amorphous InGaZnO4 (cooled at 270 K/ps), Zn atom (neighbours O at 1.92, 1.94 and 2.00 Å; H at 1.62 Å; nearest metal Ga at 2.98 Å; 1.62 Å from the defect) at interstitial H (charge -1; as H on metal; nearest metals Zn at 1.6 Å, In at 1.8 Å, Ga at 2.5 Å, Zn at 3.0 Å and In at 3.2 Å) by HSE06 on r2SCAN geometries (remark: such values missed their lab check; a learned potential made the glass; usually not the lowest form at this charge) => quadrupole coupling C_Q of ⁶⁷Zn 11.4 MHz, field-gradient asymmetry η 0.63
amorphous HfO2 with 6.7 OH per nm², reaction [C2H3O2]* + HfCp2Me2 → Me* + [C2H3O2]Hf(C5H5)2Me* (HfCp2Me2 = bis(cyclopentadienyl)dimethylhafnium) at a full inhibitor layer of acetic acid (bound by AcOH + OH* → C2H3O2* + H2O; 6.7 per nm²), 1.19 nm² cell, gas at 10 Pa by transition-state theory on optB88-vdW//r2SCAN+rVV10 (remark: not checked against measurements; from a constrained structure, not a true saddle; one patch of a glass that a learned potential made; with estimated vibrations) => Arrhenius activation energy of the reaction from the adsorbed state (250 °C) 1.81 eV, log10 of the rate constant of the reaction from the adsorbed state in s⁻¹ (250 °C) -6.1, log10 of the reverse rate constant in s⁻¹ (250 °C) 11.8, log10 of the forward rate per site in s⁻¹, ignoring the reverse reaction (250 °C) -11.1
amorphous SiO2 with 4.1 OH per nm², reaction O-[C4H12NSi]* + TiCl4 → O-TiCl3* + [C4H12NSi]Cl at a full inhibitor layer of bis(dimethylamino)dimethylsilane (bound by SiMe2(NMe2)2 + H* → SiC4H12N* + C2H7N; 2.1 per nm²), less one molecule per cell,, 1.45 nm² cell, gas at 10 Pa by transition-state theory on r2SCAN+rVV10 (remark: not checked against measurements; one patch of a glass that a learned potential made; the reference layer relaxed to a lower form; the slab has a lower form; with estimated vibrations) => log10 of the prefactor of the reaction from the adsorbed state in s⁻¹ (250 °C) 13.1, log10 of the rate constant of the reaction from the adsorbed state in s⁻¹ (250 °C) -4.9
reaction Ru(Cp)* → Ru* + (Cp)* on Ru(0001) by rev-vdW-DF2 (remark: DFT didn't follow the whole path) => Ru-C distance in the transition state (breaking bond) 2.73 Å, magnitude of the transition state's imaginary frequency (rigid slab) 61 cm-1, net Bader charge on the adsorbate in the transition state -0.43 e, zero-point correction to the forward barrier -0.10 eV
diamond cubic Si, complex of a substitutional Al impurity and a substitutional N impurity, charge -1, spin 1/2, about Cs symmetry, nucleus: Si with 4 Si at 2.36 Å, 5.87 Å from the atom with the most spin by PBEsol on HSE06 geometries (remark: the isotropic part lacks core polarization) => isotropic ²⁹Si hyperfine coupling a -18.9 MHz, axial ²⁹Si hyperfine coupling b (A∥ = a + 2b) -1.73 MHz